Computed values

With DFT (r2SCAN), we obtain for V_O defect in amorphous InGaZnO<sub>4</sub> with a low density of 5.24 g/cm³ (168-atom cell, configuration 5) (remark: a learned potential made the glass; not checked against measurements; the RPA puts such levels lower in energy; corrected for the glass's own relaxation) a (+2/0) charge transition level below the conduction band minimum, between the most stable site of each charge state of -0.44 eV.